DFT results

compound & symmetry & case & method & result \\
\hline
Ba2Mn4PbGe3 & Amm2 & - & SOGGA & average DOS within approximately ±0.2 eV of the Fermi level 0.548 states/eV per atom; spin polarization near E_F -18.45 %; largest atomic spin magnetic moment 2.195 Bohr magnetons \\
BaCa2S3 & P-3m1, No. 164 & - & vdW-DF-cx & orientationally averaged effective hole mass (harmonic average) 0.522 m_0 \\
SnSi4C & Imm2, No. 44 & at 4 GPa & DFT (PBEsol) & mean atomic volume 18 Å^3/atom \\
BaYCuSe3 & Cmcm, No. 63 & -1% biaxial strain in the (001) plane & LDA+U & calculated VBM–CBM gap 0.9 eV \\